Simulation summary

According to LAK on r2SCAN geometries, beryllium-doped silicon (Fd-3m) with a substitutional dopant concentration of 3.9×10²⁰ cm⁻³ (0.781 at.%) (periodic array of neutral dopants, at the undoped r2SCAN lattice, no spin-orbit coupling) (remark: not checked against measurements) has a Fermi level depth below the valence band maximum (undoped host, rigid-band approximation, same hole concentration) of 0.254 eV and a rigid-band density of states at the Fermi level of the undoped host at the same hole concentration of 4.8e+21 per eV per cm³.

At the HSE06 on r2SCAN geometries level, Be-substituted cubic BN (F-43m) ([Be] = 5.3×10²¹ cm⁻³, 6.25% of B sites) (periodic array of neutral dopants, at the undoped r2SCAN lattice, no spin-orbit coupling) (remark: not checked against measurements) shows an EV − EF (undoped host with the same number of holes in jellium) of 0.564 eV.

At the HSE06 on r2SCAN geometries level, cubic BN (F-43m) with Be on 1.56% of the B sites (1.3×10²¹ cm⁻³) (periodic array of neutral dopants, at the undoped r2SCAN lattice, no spin-orbit coupling) (remark: not checked against measurements) shows a Fermi level depth below the valence band maximum (undoped host, rigid-band approximation, same hole concentration) of 0.209 eV and a rigid-band density of states at the Fermi level of the undoped host at the same hole concentration of 9.6e+21 per eV per cm³.

According to r2SCAN, Be-substituted GaSb (F-43m, 1.56% Be occupancy on the Ga site, 2.7×10²⁰ cm⁻³) (periodic array of neutral dopants, at the undoped r2SCAN+rVV10 lattice, no spin-orbit coupling) (remark: not checked against measurements) has a Fermi level depth below the valence band maximum (undoped host, rigid-band approximation, same hole concentration) of 0.163 eV and a rigid-band density of states at the Fermi level of the undoped host at the same hole concentration of 2.6e+21 per eV per cm³.

According to TASK on r2SCAN geometries, BAs (F-43m) with 6.25% of the B atoms replaced by Mg (2.3×10²¹ cm⁻³) (periodic array of neutral dopants, at the undoped r2SCAN lattice, no spin-orbit coupling) (remark: not checked against measurements) has a Fermi level depth below the valence band maximum (undoped host, rigid-band approximation, same hole concentration) of 0.669 eV and a rigid-band density of states at the Fermi level of the undoped host at the same hole concentration of 5.8e+21 per eV per cm³.

According to HSE06 on r2SCAN geometries, diamond-cubic Ge (Fd-3m) with 3.12% of its atoms replaced by Mg (1.4×10²¹ cm⁻³) (periodic array of neutral dopants, at the undoped r2SCAN lattice, no spin-orbit coupling, conduction band edge taken at L) (remark: not checked against measurements) has a Fermi level depth below the valence band maximum (undoped host, rigid-band approximation, same hole concentration) of 0.726 eV and a rigid-band density of states at the Fermi level of the undoped host at the same hole concentration of 6.8e+21 per eV per cm³.

According to TASK on r2SCAN geometries, GaAs (F-43m) with Ca on 6.25% of the Ga sites (1.4×10²¹ cm⁻³) (periodic array of neutral dopants, at the undoped r2SCAN lattice, no spin-orbit coupling) (remark: not checked against measurements) has an EV − EF (undoped host with the same number of holes in jellium) of 0.362 eV.

At the LAK on r2SCAN geometries level, GaAlAs2 (P-4m2) with Be on 3.12% of the Al sites (3.4×10²⁰ cm⁻³) (ordered alloy, periodic array of neutral dopants, at the undoped r2SCAN lattice, no spin-orbit coupling) (remark: not checked against measurements) shows a depth of the Fermi level below the VBM of 0.120 eV and a distance of the Fermi level below the bottom of the conduction band of 1.905 eV.

At the LAK on r2SCAN geometries level, Be-substituted AlSb (F-43m, 3.12% Be occupancy on the Al site, 5.4×10²⁰ cm⁻³) (periodic array of neutral dopants, at the undoped r2SCAN+rVV10 lattice, no spin-orbit coupling) (remark: not checked against measurements) shows an EV − EF (undoped host with the same number of holes in jellium) of 0.180 eV.

According to TASK on r2SCAN geometries, Si3Ge (P-4m2) with a substitutional Al concentration of 1.9×10²⁰/cm³ (0.521% of Si lattice sites) (ordered alloy, periodic array of neutral dopants, site beside 2 Si and 2 Ge, at the undoped r2SCAN lattice, site symmetry mm2, no spin-orbit coupling) (remark: not checked against measurements; another form is close in energy, and other methods may prefer it) has an EV − EF (undoped host with the same number of holes in jellium) of 0.138 eV.

At the r2SCAN on r2SCAN+rVV10 geometries level, 2H-phase WS2 (P63/mmc) with 3.12% V-for-W substitution (dopant concentration 5.7×10²⁰ cm⁻³) (bulk layered crystal, periodic array of neutral dopants, at the undoped r2SCAN+rVV10 lattice, no spin-orbit coupling) (remark: not checked against measurements) shows a Fermi level depth below the valence band maximum (undoped host, rigid-band approximation, same hole concentration) of 0.357 eV and a rigid-band density of states at the Fermi level of the undoped host at the same hole concentration of 2.6e+21 per eV per cm³.

At the LAK on r2SCAN geometries level, Mg-substituted InSb (F-43m, 6.25% Mg occupancy on the In site, 9.0×10²⁰ cm⁻³) (periodic array of neutral dopants, at the undoped r2SCAN+rVV10 lattice, no spin-orbit coupling) (remark: not checked against measurements) shows a depth of the Fermi level below the VBM of 0.287 eV and a distance of the Fermi level below the bottom of the conduction band of 0.761 eV.